DFT results

Crystal; Space group; System; Functional; Remark; Highest phonon wavenumber at q = 0 (without LO–TO splitting) [cm-1]
Sr2GaTaO6; Fm-3m; +3% biaxial strain in the (110) plane; PET-OMat-S (machine-learned potential); without LO-TO splitting; 792